We ran DFT (r2SCAN) on Ta$_2$O$_2$N (P-3) and found that its V/N is 11.6 Å³/atom. When Hf$_3$MoN$_6$ (Ibca) is calculated with DFT (r2SCAN), the V/N is 12.2 Å³/atom. When CoTi2Te5 (P-31m) is calculated with r²SCAN+rVV10, the V/N is 24.4 Å³/atom. We ran r²SCAN+rVV10 on Si$_2$Bi$_2$Se (P3) and found that its V/N is 27.6 Å³/atom.